Computed values

compound; symmetry; functional; plasma frequency [eV]; rms Fermi velocity [×10⁵ m/s]; resistivity times mean free path [×10⁻¹⁶ Ω m²]; lowest plasma frequency [eV]; highest plasma frequency [eV]; resistivity times mean free path along best axis [×10⁻¹⁶ Ω m²]
Ca2MgPt4Ge3 (calcium magnesium platinum germanide); P-4m2, tetragonal; r²SCAN; 4.14; 4.73; 14.4; 3.25; 4.51; 11.6